First-principles data

Crystal  Space group  Case  Theory  Total energy minus that of the P1 configuration in which 50% of pairs are unlike [meV/atom]
Al2Ga3InP2As4  P1, triclinic  P1 site ordering, fraction of unlike pairs = 36%  PBEsol  1.632